Within DFT (r2SCAN), NbWMo₂ (P4/mmm) is found to have a bare conduction-electron plasma energy E_p of 7.66 eV, a first (lowest) plasmon energy of 11.27 eV, a −ε_1/ε_2 at 633 nm of 0.12, an opaque-surface solar absorptance α_sol of 35 %, a light transmittance τ_v of a 10 nm layer of 19 % and a width of the hyperbolic region of 0.00 eV.

Within DFT (r2SCAN), Sc₂ZnGa₂ (P4/mbm) is found to have a bare conduction-electron plasma energy E_p of 3.86 eV, a minimum Drude plasma frequency over polarization directions of 3.57 eV, a first (lowest) plasmon energy of 14.04 eV, a −ε_1/ε_2 at 633 nm of 0.20, an opaque-surface solar absorptance α_sol of 43 % and a light transmittance τ_v of a 10 nm layer of 26 %.

Within DFT (r2SCAN), FeIr₂ (I4/mmm) is found to have a bare conduction-electron plasma energy E_p of 5.10 eV, a minimum Drude plasma frequency over polarization directions of 4.33 eV, a −ε_1/ε_2 at 633 nm of 0.35, an opaque-surface solar absorptance α_sol of 27 %, a light transmittance τ_v of a 10 nm layer of 10 % and a width of the hyperbolic region of 0.00 eV.

Within DFT (r2SCAN), BaPdCu₂Ga₄ (R3̄m) is found to have a bare conduction-electron plasma energy E_p of 5.14 eV, a minimum Drude plasma frequency over polarization directions of 2.17 eV, a first (lowest) plasmon energy of 12.08 eV, a −ε_1/ε_2 at 633 nm of 0.07, an opaque-surface solar absorptance α_sol of 38 % and a light transmittance τ_v of a 10 nm layer of 30 %.

Y₂Au₄CdIn (P4/mmm) was studied in DFT (r2SCAN), where its bare conduction-electron plasma energy E_p equals 6.11 eV, its first (lowest) plasmon energy equals 11.60 eV, its −ε_1/ε_2 at 633 nm equals 1.5, its opaque-surface solar absorptance α_sol equals 27 %, its light transmittance τ_v of a 10 nm layer equals 42 % and its width of the hyperbolic region equals 0.00 eV.

MoPt2-type WPt₂ was studied in DFT (r2SCAN), where its bare conduction-electron plasma energy E_p equals 6.08 eV, its minimum Drude plasma frequency over polarization directions equals 3.95 eV, its opaque-surface solar absorptance α_sol equals 39 %, its light transmittance τ_v of a 10 nm layer equals 15 %, its width of the hyperbolic region equals 0.18 eV and its average interband dielectric loss factor ε″ over the 800–2500 nm band equals 28.

Within DFT (r2SCAN), Zr₆PtSi₂ (P6̄2m) is found to have a bare conduction-electron plasma energy E_p of 3.08 eV, a minimum Drude plasma frequency over polarization directions of 2.14 eV, a first (lowest) plasmon energy of 16.26 eV, a −ε_1/ε_2 at 633 nm of 0.11, an opaque-surface solar absorptance α_sol of 42 % and a light transmittance τ_v of a 10 nm layer of 22 %.

Au2In (Cmc21) was studied in DFT (r2SCAN), where its bare conduction-electron plasma energy E_p equals 6.72 eV, its minimum Drude plasma frequency over polarization directions equals 5.88 eV, its first (lowest) plasmon energy equals 9.68 eV, its −ε_1/ε_2 at 633 nm equals 1.1, its opaque-surface solar absorptance α_sol equals 23 % and its light transmittance τ_v of a 10 nm layer equals 20 %.

Within DFT (r2SCAN), Sc₂Rh₅ZnGe₂ (P4/mbm) is found to have a bare conduction-electron plasma energy E_p of 2.80 eV, a minimum Drude plasma frequency over polarization directions of 1.76 eV, a first (lowest) plasmon energy of 13.15 eV, a −ε_1/ε_2 at 633 nm of 0.07, an opaque-surface solar absorptance α_sol of 42 % and a light transmittance τ_v of a 10 nm layer of 25 %.

CuIn₄SnS₈ (R3m) was studied in DFT (r2SCAN), where its bare conduction-electron plasma energy E_p equals 2.05 eV, its minimum Drude plasma frequency over polarization directions equals 1.80 eV, its first (lowest) plasmon energy equals 16.71 eV, its interband absorption onset energy equals 0.51 eV, its opaque-surface solar absorptance α_sol equals 77 % and its light transmittance τ_v of a 10 nm layer equals 71 %.

Ir5ZnAl4 (P4/mmm) was studied in DFT (r2SCAN), where its bare conduction-electron plasma energy E_p equals 4.95 eV, its minimum Drude plasma frequency over polarization directions equals 4.61 eV, its first (lowest) plasmon energy equals 23.88 eV, its opaque-surface solar absorptance α_sol equals 47 %, its light transmittance τ_v of a 10 nm layer equals 32 % and its width of the hyperbolic region equals 0.00 eV.

LaSc₂Pt₄Al (R3̄m) was studied in DFT (r2SCAN), where its bare conduction-electron plasma energy E_p equals 3.03 eV, its first (lowest) plasmon energy equals 12.98 eV, its −ε_1/ε_2 at 633 nm equals 0.54, its opaque-surface solar absorptance α_sol equals 38 %, its light transmittance τ_v of a 10 nm layer equals 27 % and its width of the hyperbolic region equals 0.00 eV.

Within DFT (r2SCAN), La₂PdN (Cmcm) is found to have a bare conduction-electron plasma energy E_p of 3.59 eV, a minimum Drude plasma frequency over polarization directions of 1.77 eV, a first (lowest) plasmon energy of 10.89 eV, a −ε_1/ε_2 at 633 nm of 0.03, an opaque-surface solar absorptance α_sol of 51 % and a light transmittance τ_v of a 10 nm layer of 44 %.

Within DFT (r2SCAN), Y2ZrIr3 (P-3m1) is found to have a bare conduction-electron plasma energy E_p of 5.17 eV, a minimum Drude plasma frequency over polarization directions of 5.08 eV, a first (lowest) plasmon energy of 11.12 eV, a −ε_1/ε_2 at 633 nm of 0.30, an opaque-surface solar absorptance α_sol of 41 % and a light transmittance τ_v of a 10 nm layer of 38 %.

TaRh₂ (C2/m) was studied in DFT (r2SCAN), where its bare conduction-electron plasma energy E_p equals 3.97 eV, its minimum Drude plasma frequency over polarization directions equals 3.27 eV, its first (lowest) plasmon energy equals 10.37 eV, its opaque-surface solar absorptance α_sol equals 41 %, its light transmittance τ_v of a 10 nm layer equals 14 % and its width of the hyperbolic region equals 0.00 eV.

Au₂InSb (P6̄m2) was studied in DFT (r2SCAN), where its bare conduction-electron plasma energy E_p equals 6.32 eV, its minimum Drude plasma frequency over polarization directions equals 5.70 eV, its first (lowest) plasmon energy equals 11.76 eV, its −ε_1/ε_2 at 633 nm equals 0.50, its opaque-surface solar absorptance α_sol equals 29 % and its light transmittance τ_v of a 10 nm layer equals 16 %.